{"compound": "IrBaSb2", "space_group": "Cmcm", "method": "r2SCAN+rVV10", "compression modulus [GPa]": 75}